First-principles data

decomposition of surface-bound CNH2 to surface-bound CNH and hydrogen adatom on Mo(111); RPBE//rev-vdW-DF2; intrinsic activation energy of the surface step, from the adsorbed reactant: 0.97 eV
the reaction CH3C(C)C(CH2)CH2* → CH3C(C)C(CH)CH2* + H* on Ru(10-15); optB88-vdW//rev-vdW-DF2 (remark: the same calculation in rev-vdW-DF2 missed its lab check); intrinsic activation energy of the surface step, from the adsorbed reactant: 1.10 eV